First-principles data

* Sc2GaAl3N6 (P4mm), Ca_{Sc} center (site 1 of 2), 1/8 substitution: r2SCAN length of lattice vector a 3.030 Å, c-axis lattice parameter 12.74 Å, doped-site bond distance d_avg, averaged over the 6 nearest neighbours 2.248 Å, change in average atomic volume 1.281 %
* cubic BaSnO3 (Pm-3m), Ce_{Ba} center, 1/8 substitution: PBEsol length of lattice vector a 4.134 Å, doped-site bond distance d_avg, averaged over the 12 nearest neighbours 2.803 Å, change in average atomic volume 0.880 %